DFT results

- orthorhombic AgLa$_2$CsS$_4$ (Cmcm), (130) surface plane: r2SCAN+rVV10 (remark: may be polar) γ$_{surf}$ 0.71 J m-2
- monoclinic Sc$_2$GeTe$_4$ (C2/m), (100) surface plane: r2SCAN+rVV10 γ$_{surf}$ 0.24 J m-2
- NaLiTe (Pnma), (011) surface: r2SCAN+rVV10 γ$_{surf}$ 0.47 J m-2
- monoclinic Ta$_3$NaO$_8$ (P2$_1$/c), (001) surface plane: DFT (r2SCAN) γ$_{surf}$ 0.87 J m-2